Simulation summary

- orthorhombic ZrAl (space group Cmcm, no. 63), 0.2 at% Al above stoichiometry: PBEsol + transition-state theory with r2SCAN vibrations (remark: the same calculation in r2SCAN missed its lab check on diffusion in compounds; a lower path may exist) activation energy for net-transport (non-tracer) diffusion of Al along the c axis at 300 °C 3.15 eV, log10 of the mass-transport (non-tracer) diffusion coefficient of Al along the c axis in cm²/s at 100 °C -44.3, log10 of the mass-transport (non-tracer) diffusion coefficient of Al along the c axis in cm²/s at 300 °C -29.5, log10 of the mass-transport (non-tracer) diffusion coefficient of Al along the c axis in cm²/s at 400 °C -25.4
- tetragonal Os2Al3 (space group I4/mmm, no. 139), 0.2 at% Os above stoichiometry: PBEsol + transition-state theory with r2SCAN vibrations (remark: the same calculation in r2SCAN missed its lab check on diffusion in compounds; uses lower magnetic states in which it wasn't relaxed; a lower path may exist) activation energy for net-transport (non-tracer) diffusion of Al along the c axis at 300 °C 3.96 eV, log10 of the mass-transport (non-tracer) diffusion coefficient of Al along the c axis in cm²/s at 100 °C -54.3, log10 of the mass-transport (non-tracer) diffusion coefficient of Al along the c axis in cm²/s at 300 °C -35.7, log10 of the mass-transport (non-tracer) diffusion coefficient of Al along the c axis in cm²/s at 400 °C -30.5
- orthorhombic Cu3Al (space group Pmmn, no. 59), stoichiometric compound, cell setting with a < b: PBEsol + transition-state theory with r2SCAN vibrations (remark: the same calculation in r2SCAN missed its lab check on diffusion in compounds; leaves out a mechanism that could be faster; a lower path may exist) activation energy for net-transport (non-tracer) diffusion of Al along the c axis at 300 °C 2.30 eV, log10 of the mass-transport (non-tracer) diffusion coefficient of Al along the c axis in cm²/s at 100 °C -32.5, log10 of the mass-transport (non-tracer) diffusion coefficient of Al along the c axis in cm²/s at 300 °C -21.6, log10 of the mass-transport (non-tracer) diffusion coefficient of Al along the c axis in cm²/s at 400 °C -18.6
- cubic Al2Ca (space group Fd-3m, no. 227), 0.2 at% Ca above stoichiometry: RPBE + transition-state theory with r2SCAN vibrations (remark: the same calculation in r2SCAN missed its lab check on diffusion in compounds; a lower path may exist) activation energy for net-transport (not tracer) diffusion of Al at 300 °C 1.37 eV, lg D of Al at 100 °C, mass-transport diffusivity rather than tracer diffusivity, D in cm² s⁻¹ -20.9, lg D of Al at 300 °C, mass-transport diffusivity rather than tracer diffusivity, D in cm² s⁻¹ -14.5, lg D of Al at 400 °C, mass-transport diffusivity rather than tracer diffusivity, D in cm² s⁻¹ -12.7
- tetragonal Re2Al (space group I4/mmm, no. 139), 0.2 at% Al above stoichiometry: PBEsol + transition-state theory with r2SCAN vibrations (remark: the same calculation in r2SCAN missed its lab check on diffusion in compounds; a lower path may exist) activation energy for net-transport (non-tracer) diffusion of Al along the c axis at 300 °C 5.60 eV, log10 of the mass-transport (non-tracer) diffusion coefficient of Al along the c axis in cm²/s at 100 °C -77.5, log10 of the mass-transport (non-tracer) diffusion coefficient of Al along the c axis in cm²/s at 300 °C -51.1, log10 of the mass-transport (non-tracer) diffusion coefficient of Al along the c axis in cm²/s at 400 °C -43.8
- hexagonal Zr4Al3 (space group P6/mmm, no. 191), 0.2 at% Al above stoichiometry: RPBE + transition-state theory with r2SCAN vibrations (remark: the same calculation in r2SCAN missed its lab check on diffusion in compounds; leaves out a mechanism that could be faster; a lower path may exist) activation energy for net-transport (non-tracer) diffusion of Al in the basal plane at 300 °C 3.37 eV, base-10 logarithm of the in-plane (basal) diffusion coefficient of Al for net transport rather than tracer motion, in cm²/s, at 100 °C -46.8, base-10 logarithm of the in-plane (basal) diffusion coefficient of Al for net transport rather than tracer motion, in cm²/s, at 300 °C -30.9, base-10 logarithm of the in-plane (basal) diffusion coefficient of Al for net transport rather than tracer motion, in cm²/s, at 400 °C -26.5
- cubic NiAl (space group Pm-3m, no. 221), 0.2 at% Ni above stoichiometry: r2SCAN + transition-state theory with r2SCAN vibrations (remark: this method missed its lab check on diffusion in compounds; a lower path may exist) activation energy for net-transport (not tracer) diffusion of Al at 300 °C 3.04 eV, lg D of Al at 100 °C, mass-transport diffusivity rather than tracer diffusivity, D in cm² s⁻¹ -43.0, lg D of Al at 300 °C, mass-transport diffusivity rather than tracer diffusivity, D in cm² s⁻¹ -28.7, lg D of Al at 400 °C, mass-transport diffusivity rather than tracer diffusivity, D in cm² s⁻¹ -24.7, D0 of Al for net transport (not tracer diffusion) 0.01 cm²/s, activation volume for net-transport (non-tracer) diffusion of Al 1.09 atomic volumes
- cubic RuAl (space group Pm-3m, no. 221), 0.2 at% Ru above stoichiometry: PBEsol + transition-state theory with r2SCAN vibrations (remark: the same calculation in r2SCAN missed its lab check on diffusion in compounds; uses lower magnetic states in which it wasn't relaxed; a lower path may exist) activation energy for net-transport (not tracer) diffusion of Al at 300 °C 4.02 eV, lg D of Al at 100 °C, mass-transport diffusivity rather than tracer diffusivity, D in cm² s⁻¹ -59.3, lg D of Al at 300 °C, mass-transport diffusivity rather than tracer diffusivity, D in cm² s⁻¹ -40.4, lg D of Al at 400 °C, mass-transport diffusivity rather than tracer diffusivity, D in cm² s⁻¹ -35.1